Compound, Space group, Case, Method, Remark, Result
PdNiGeSi, Pmn21, +4.5% biaxial strain in the (001) plane, PBE, -, "density of states within about 0.2 eV of the Fermi level 0.296 states/eV per atom; energy relative to the unstrained cell 32.69 meV/atom; mean in-plane stress, positive in tension 6.963 GPa"
Pb4MgS4Se, Cm, -, HSE06@PBE, -, calculated smallest direct gap 1.310 eV
Pt3PdGe4, Pm, -1% uniaxial strain along [010], r2SCAN, -, lattice constant a 5.783 Å; lattice constant b 3.649 Å; lattice constant c 6.186 Å; density 12.49 g/cm³; mean distance to the nearest neighbour 2.489 Å; shortest distance from Pd to its first shell of neighbours 2.490 Å
WMo6CrN8, "Pm, #6", -, PET-OMat-S (machine-learned potential), -, volume 9.9 Å³ per atom
half-Heusler TaFeSb, -, -1% biaxial strain in the (001) plane, WC, -, volume 16.9 Å³ per atom
RbMn4F13, "I-4, #82", -, PBE+U, -, largest spin moment on one atom 3.860 μB
rutile GeO2, P42/mnm, +1.6% biaxial strain in the (001) plane, PBE, -, strain normal to the (001) plane -0.901 %
Mn4SeTe3, "P4mm, #99", +1% biaxial strain in the (001) plane, rev-vdW-DF2, -, lattice constant a 4.104 Å; lattice constant c 11.95 Å; density 5.625 g/cm³; mean distance to the nearest neighbour 2.592 Å; shortest distance from Te to its first shell of neighbours 2.657 Å; longest distance from Te to its first shell of neighbours 2.662 Å
TaNb2AsO10, "Pm, #6", -, MS2, doubtful: it includes the strain energy of another functional's geometry, formation energy -2.21 eV per atom
ZnGa2S4, "I-4, #82", on the lattice of ZnGa2Se4, SCAN, -, electron effective mass 0.23 electron masses
Cd2HgS3, "I-4m2, #119", +1% biaxial strain in the (001) plane, r2SCAN, -, "energy relative to the unstrained cell 0.601 meV/atom; mean in-plane stress, positive in tension 0.423 GPa"
ZrSiCSn, "P3m1, #156", -, optB86b-vdW, -, density of states within about 0.4 eV of the Fermi level 0.463 states/eV per atom
YGaAl2O6, "R32, #155", -, PBEsol, -, electron effective mass 0.36 electron masses
GeSiO4, "Fmmm, #69", at 4 GPa, PBEsol, doubtful, hole mass (harmonic mean over directions) 1.695 m_e
CdZn5S5Se, "P3m1, #156", -1% biaxial strain in the (11-20) plane, PBE, -, lattice constant a 3.909 Å; lattice constant c 19.20 Å; density 4.395 g/cm³; mean distance to the nearest neighbour 2.368 Å; shortest distance from Se to its first shell of neighbours 2.431 Å; longest distance from Se to its first shell of neighbours 2.460 Å
VAsH, "Cmmm, #65", -, PBEsol, not the ground state, volume 11.9 Å³ per atom